Simulation summary

Compound, Symmetry, Case, Theory, Remark, Result
MgCu2SiS4, Pmn21, "Pb substituting for Si, 1 in 4", HSE06, -, length of lattice vector a 7.650 Å; unit cell dimension b 6.553 Å; length of lattice vector c 6.259 Å; average nearest-neighbor distance at the 4-coordinate dopant site 2.488 Å; relative change in volume per atom 3.363 %
Cd4SnGeO8, C2/m, "neutral O vacancy (next to 3 Cd and 1 Sn), 28-atom cell, from the pure elements", LDA, doubtful: it includes the strain energy of another functional's geometry, defect formation enthalpy ΔHf 3.22 eV
intermetallic Sr₂Rh, -, "film with its surfaces parallel to the (111) planes, thickness ~8 Å, Ca replacing the outermost Sr atoms", WC, -, WF 2.65 eV
ScNb₂Si₂ (scandium niobium silicide), P4/mbm, "(100) surface plane, 6.9 Å slab", r2SCAN, -, WF 3.87 eV
BaCaZn2Ga2, P-3m1, "neutral Zn vacancy, 24-atom cell", PBEsol, -, density of electronic states g(E) within roughly 0.4 eV on either side of the Fermi level 0.570 states/eV per atom
intermetallic SrRhZnIn, R3m, "Pt_Rh center, substitution level 1/8", PBEsol, -, ΔE_sub -0.80 eV
Ca₉Sn₃O₂ (calcium tin oxide), P3̄m1, "Mg_Ca center (14-fold site), substitution level 1/18", LDA, doubtful: it includes the strain energy of another functional's geometry, ΔE_sub 1.21 eV
BiAs3Se6, P21/m, "(100) surface, 21.9 Å film", PBEsol, -, mean nearest-neighbour (NN) spacing 2.553 Å; separation of the film's two opposite outermost atomic planes 19.95 Å; closest atom–atom distance 2.373 Å